Simulation summary

[r2SCAN+rVV10] ordered CdSb0.5As0.5(111) slab in P2_12_12_1, orthorhombic: γ_surf = 0.60 J m⁻²
[DFT (r2SCAN)] ordered Hf1.5Ti0.5Ni in Fd-3m, cubic: vF = 2.22 10⁵ m/s
[DFT (r2SCAN)] SmHgW2O8(011) slab in P-1, triclinic: γ_surf = 0.63 J m⁻²
[Boltzmann equation in r2SCAN, with Hg's mass set to 24.3] MgHgSi2As4 in I-4, tetragonal, temperature: 300, mass of: Hg, mass: 24.3: wave-like tunneling fraction of the lattice thermal conductivity at 300 K from the Boltzmann transport equation in r2SCAN with the mass of one element altered = 0.90 %, Γ_4ph/Γ_total of heat-carrying phonons at 300 K (r2SCAN, BTE, mass of one element changed) = 18.7 %, phonon mean free path at 50% cumulative lattice thermal conductivity at 300 K (BTE, r2SCAN, one element's mass changed) = 119.3 nm, a-axis lattice thermal conductivity κ_lat at 300 K with mass substitution on one element (r2SCAN, phonon BTE) = 10.04 W/(m·K), b-axis lattice thermal conductivity at 300 K (BTE, r2SCAN) with the atomic mass of one element changed = 10.04 W/(m·K), r²SCAN Boltzmann transport lattice thermal conductivity κ_lat along c at 300 K with an artificial mass for one element = 8.27 W/(m·K)
[r2SCAN+rVV10] MgZnAs2 in Pca21: density ρ = 4.87 g/cm^3, cohesive energy Ec = 2.78 eV/atom
[DFT (r2SCAN)] GdTaO3(131) slab in Amm2, orthorhombic (remark: may be polar): γ_surf = 1.57 J m⁻²
[DFT (r2SCAN)] Co3IrGe3Sb6Te3 in R-3, (10-11) surface, no spin: ionization potential (IP) = 4.70 eV
[hybrid DFT (HSE06)] Ga2Al4Sb3As3 in C2: calculated band-gap energy = 1.61 eV
[HSE06 with spin-orbit coupling] TlBaPbBiAsF5 in R3m: HSE06 k-linear spin-splitting coefficient at the CBM = 2.32 eV Å, overall single-axis fraction of the CBM spin texture (HSE06) = 50 %, Eg^dir − Eg (HSE06+SOC) = 0.00 eV, HSE06-calculated overall uniaxial share of spin polarisation at the valence band edge = 50 %, HSE06 VBM valley splitting = 0.000 meV, Rashba contribution to the spin texture at the conduction band edge (HSE06) = 100 %
[DFT (r2SCAN)] rock-salt YS in Fm-3m, cubic: density ρ = 4.76 g/cm^3, E_compound − E_competing phases = -28 meV/atom, cohesive energy Ec = 5.80 eV/atom, density of states at the Fermi level = 0.45 per eV per atom; vs experiment: density = 4.92 g/cm³ (cubic)
[r2SCAN+rVV10] NaAlBiSb3 in Pnma, orthorhombic: enthalpy of formation = -0.21 eV/atom
[DFT (r2SCAN)] V2Fe4GeSi in P4/mmm, tetragonal: shear modulus G = 116 GPa, E-modulus = 291 GPa